First-principles data

[HSE06 ΔSCF] SiO2 on the {0001} faces of 4H-SiC, Si atom (bonded to 4 C at 1.84 to 1.92 Å; bonded to the added C; 3.2 Å into the 4H-SiC from the interface at the Si face (0001) of 4H-SiC) at interstitial C (charge +1; spin moment 1 μB; 4.3 Å into the 4H-SiC from the interface at the Si face (0001) of 4H-SiC) in a stack (remark: atoms' shifts narrowly missed their lab check; one small model of the interface; the mean of any spin-split line; the frozen core made Si's shifts 12% too large in test molecules): Si 2p core-level shift relative to the same atom in the defect-free structure = 0.90 eV